Formula & Space group & Case & Method & Result & measured \\
\hline
Bi$_4$O$_7$ & P$\bar{1}$, no. 2 & - & r2SCAN+rVV10 & magnetic moment per atom 0.00 Bohr magnetons per atom & - \\
Bi$_5$Fe$_2$O$_{12}$ & C2/m, no. 12 & - & r2SCAN & atomic volume 13.7 Å3/atom & - \\
Ba$_2$TeBr$_2$ & P$\bar{3}$m1, no. 164 & - & r2SCAN & E$_f$ -2.36 eV atom⁻¹ & - \\
Cu3NbO4 & Pnma & (010) surface & r2SCAN & surface energy 0.46 J/m² & - \\
CeRhZn$_2$ & Cmcm, no. 63 & - & r2SCAN & bulk modulus K 90 GPa & - \\
Ca2MoO5 & C2 & - & HSE06 & theoretical minimum direct energy gap 4.49 eV; theoretical energy gap including spin-orbit interaction 4.36 eV & - \\
SrSiN2 & Cmce & (010) surface & r2SCAN & E$_{vac}$ − E$_{VBM}$ 1.92 eV & - \\
Mo2O3 & R-3c & - & r2SCAN+U, from the elastic constants & polycrystalline longitudinal sound velocity 6.45 km/s; polycrystalline shear wave velocity v$_s$ 2.99 km/s; Debye temperature θ$_D$ calculated from elastic constants 420 K & - \\
TlBi$_4$Cu$_3$W$_8$O$_{32}$ & P$\bar{1}$, no. 2 & (10$\bar{1}$) surface plane & r2SCAN & surface energy 0.43 J/m² & - \\
ZrO$_2$ & P4$_2$/nmc, no. 137 & - & HSE06 & theoretical E$_{gap}$ 5.71 eV & band gap 5.8 eV (tetragonal) \\
Ag$_2$S$_3$ & Fdd2, no. 43 & Sb at the S position & the study of a defect (r2SCAN+rVV10, against HSE06's band edges) & ΔH$_f$ of the defect at E$_F$ = E$_{VBM}$ + E$_g$/2 in its most favorable growth limit 0.09 eV & - \\
Sb$_5$Se$_5$S$_2$ & C2/m, no. 12 & (001) surface plane & r2SCAN+D4 & surface energy 0.21 J/m² & - \\